Calculated properties

Crystal	Symmetry	Functional	Result
MgCuP	P-62m	r2SCAN	ε_2^inter(3 eV) 23; ε_2^inter(5 eV) 11
AgZn6Ga5	Pmmm	r2SCAN	plasma energy ħω_p 7.15 eV; root mean square (RMS) electron velocity on the Fermi surface 11.1 ×10⁵ m/s; λ × ρ_0 11.3 ×10⁻¹⁶ Ω m²; lowest plasma frequency ω_p 6.04 eV; largest principal plasma frequency 7.95 eV; ρ × λ (best axis) 9.24 ×10⁻¹⁶ Ω m²
CoCl2·4H2O	P21/c	HSE06	theoretical smallest direct band-gap energy E_g,dir 4.89 eV
ZrNi2Ge2	I4/mmm	r2SCAN	theoretical E_g 0.00 eV
Hg2CdSe3	Cc	r2SCAN+rVV10	stiffness coefficient c44 11.2 GPa; stiffness coefficient c55 11.4 GPa; stiffness coefficient c66 15.9 GPa; stiffness coefficient c15 6.2 GPa; stiffness coefficient c25 -6.4 GPa; stiffness coefficient c35 -0.1 GPa
C5H7Cl2NO2	P21/c	r2SCAN+rVV10 shifted to the HSE06 gap	direct absorption edge (α = 1 μm⁻¹) 4.16 eV; theoretical absorption onset energy minus bandgap 0.07 eV; direct absorption edge (α = 10 μm⁻¹) 4.22 eV; direct contribution to the absorption coefficient at 589 nm 0.00 per μm; ideal solar cell efficiency for a 0.5 μm thick absorber with direct absorption only 0.0 %
Ca2CuAl3	P63/mmc	r2SCAN	atomic volume 19.9 A^3/atom
Nb2Ni3B2	Cmmm	r2SCAN	electron occupation of the 4d subshell per niobium atom 4.2; mean energy of the filled niobium 4d states measured from the Fermi level -3.50 eV; electron occupation of the 3d subshell per nickel atom 8.8; mean energy of the filled nickel 3d states measured from the Fermi level -1.94 eV; electron occupation of the 2p subshell per boron atom 2.5; mean energy of the filled boron 2p states measured from the Fermi level -4.80 eV
LiIrCdH6	F-43m	r2SCAN shifted to the HSE06 gap	direct absorption edge (α = 10 μm⁻¹) 5.68 eV; direct contribution to the absorption coefficient at 589 nm 0.00 per μm; ideal solar cell efficiency for a 0.5 μm thick absorber with direct absorption only 0.0 %
Ba2Pd6GaB	R-3m	r2SCAN	bare Drude plasma energy 3.19 eV; minimum unscreened plasma energy over polarizations 2.85 eV; position of the lowest plasmon resonance 11.11 eV; solar absorptivity of the opaque material 48 %; light transmittance τ_v of a 10 nm layer 27 %; hyperbolic bandwidth 0.00 eV
TaRu5	Cmmm	r2SCAN	average partial charge on tantalum by Bader partitioning 1.43 e; average partial charge on ruthenium by Bader partitioning -0.29 e
EuGaTeO6	P312	r2SCAN	EFG V_zz (O) 9.87 ×10²¹ V/m²; η of the EFG at O 0.76; unsigned quadrupole coupling constant (QCC) of O 6.11 MHz; highest zero-field quadrupole resonance frequency of the O nuclei 1.68 MHz
NaClF2	R-3m	r2SCAN	average Bader volume of Na 8.7 Å^3; average Bader volume of Cl 26.4 Å^3; average Bader volume of F 15.9 Å^3
LaIr2Si2N	I4/mmm	r2SCAN	density of electronic states at ε_F 0.32 per eV per atom
RbKAgAs	P21/m	r2SCAN+rVV10	electron occupation of the 4p subshell per rubidium atom 6.0; Rb 4p-band center vs. VBM (occupied states) -11.92 eV; electron occupation of the 3p subshell per potassium atom 6.0; K 3p-band center vs. VBM (occupied states) -14.56 eV; electron occupation of the 4d subshell per silver atom 9.8; Ag 4d-band center vs. VBM (occupied states) -3.95 eV
C13H22O	P21	r2SCAN+rVV10	∂E_g/∂p -72.4 meV/GPa; theoretical change in band gap per unit volumetric strain 0.67 eV; theoretical a_V (lowest direct gap) 0.64 eV; B 9.2 GPa
Ti3Sb	Pmmn	r2SCAN	Fermi-level DOS including spin-orbit effects 0.77 per eV per atom
Rb2Mn2US6	C2/m	HSE06	theoretical smallest direct band-gap energy E_g,dir 0.06 eV
CrRhBr6	C2	r2SCAN+U+rVV10 shifted to the HSE06 gap	refractive index approximately perpendicular to (001) at a wavelength of 589 nm 2.38; n(589 nm) at 4° from the a axis 2.56; refractive index along the b axis at 589 nm 2.56
GdCl3	Cmcm	r2SCAN+rVV10 shifted to the HSE06 gap	refractive index along the a axis at 589 nm 1.99; refractive index along the b axis at 589 nm 1.90; index of refraction along c at a wavelength of 589 nm 1.95
C11H12Cl3N2O2PS	P-1	HSE06	theoretical smallest direct band-gap energy E_g,dir 4.29 eV; theoretical E_gap with SO coupling 4.26 eV
β-Mn3Al9Si	-	r2SCAN	Curie–Weiss θ 561 K
LaPtAs	I41md	r2SCAN	ratio of absorption cross-section to particle volume for a small sphere suspended in water at wavelengths of 400 to 700 nm 13 μm²/μm³; ratio of absorption cross-section to particle volume for a small sphere suspended in water at wavelengths of 700 to 1350 nm 5.1 μm²/μm³
KCa2AtO6	R3	r2SCAN shifted to the HSE06 gap	refractive index extrapolated to infinite wavelength 1.85; high-frequency dielectric constant 3.41; optical constant n at 589 nm 1.90; static electronic birefringence 0.013; 589 nm birefringence 0.013; Abbe number 17
Ta3VMn2	P4/mmm	r2SCAN	L* (CIELAB colour) 79; CIELAB red-green coordinate a* 0.00; CIE 1976 b* coordinate 0.00; chroma (C*_ab) 0.00
Sr2Au3P	Fmmm	r2SCAN	ε_2^inter(0.5 eV) 15; ε_2^inter(0.75 eV) 17; ε_2^inter(1 eV) 21; ε_2^inter(1.25 eV) 23; ε_2^inter(1.5 eV) 17; ε_2^inter(2 eV) 14
TaCrNi14	P4/mmm	r2SCAN	Ni–Ni nearest-neighbor distance 2.45 Å; minimum chromium–nickel bond distance d_min 2.50 Å; minimum tantalum–nickel bond distance d_min 2.50 Å
Zr6GaSn2	P-62m	r2SCAN	bare Drude plasma energy 2.79 eV; minimum unscreened plasma energy over polarizations 1.88 eV; position of the lowest plasmon resonance 16.25 eV; Q_LSP (−ε′/ε″) at 633 nm 0.26; solar absorptivity of the opaque material 47 %; light transmittance τ_v of a 10 nm layer 35 %
In5P3S3	Pmm2	r2SCAN+rVV10	average partial charge on indium by Bader partitioning 1.11 e; average partial charge on phosphorus by Bader partitioning -0.96 e; average partial charge on sulfur by Bader partitioning -0.89 e
AuIrS4	P2/m	r2SCAN	S–S nearest-neighbor distance 2.12 Å; minimum iridium–sulfur bond distance d_min 2.37 Å; minimum gold–sulfur bond distance d_min 2.39 Å
Ba2Pt2Zn	Fdd2	r2SCAN	density of electronic states at ε_F 0.42 per eV per atom
RbNaRuO3	C2/c	r2SCAN + spin-orbit coupling	spin-orbit-induced spin splitting in the valence band 0.00 meV; coefficient α of the SOC-induced valence-band spin splitting 0.00 eV Å; spin-orbit-induced spin splitting in the conduction band 0.00 meV; spin-splitting coefficient α for conduction electrons 0.00 eV Å